ordered Sc0.5In0.5N (P4/nmm, #129) by PBEsol (remark: without LO-TO splitting) => highest zone-center phonon frequency 588 cm-1